First-principles data

## OH on the bare nickel (100) surface, non-dissociative adsorption, θ = 1.04 nm⁻²
RPBE results
closest bonding distance of adsorbate O to surface Ni: 2.15 Å